DFT (r2SCAN) run on half-Heusler TiCoSb (No. 216) finished: net spin moment = 0.0 μB per atom
r2SCAN+rVV10 run on SrPbSeS (No. 160) finished: net spin moment = 0.0 μB per atom
DFT (r2SCAN) run on Li4ZnWN4 (No. 59) finished: net spin moment = 0.0 μB per atom
DFT (r2SCAN) run on La3Ga (No. 194) finished: net spin moment = 0.0 μB per atom
DFT-PBEsol run on KAgCl2 (No. 31) finished: net spin moment = 0.0 μB per atom
DFT (r2SCAN) run on Ra2AgBi (Fm-3m) finished: net spin moment = 0.0 μB per atom
r2SCAN+rVV10 run on AlOCl (Pca21) finished: net spin moment = 0.0 μB per atom
DFT (r2SCAN) run on RaBaCu4As4 (No. 12) finished: net spin moment = 0.0 μB per atom
r2SCAN+rVV10 run on Ca2VN3 (P-1) finished: net spin moment = 0.0 μB per atom
DFT (r2SCAN) run on K2Mg2Be3F12 (P213) finished: net spin moment = 0.0 μB per atom
DFT-PBEsol run on LiSrTl (No. 194) finished: net spin moment = 0.0 μB per atom
DFT (r2SCAN) run on Cs2LiPS4 (No. 70) finished: net spin moment = 0.0 μB per atom
DFT (r2SCAN) run on NaBaBr3 (No. 62) finished: net spin moment = 0.0 μB per atom
hybrid DFT (HSE06) run on CdAs2 (No. 98) finished: net spin moment = 0.0 μB per atom
DFT (r2SCAN) run on BaLa2BeO5 (I4/mcm) finished: net spin moment = 0.0 μB per atom
DFT (r2SCAN) run on La3Lu (Pm-3m) finished: net spin moment = 0.0 μB per atom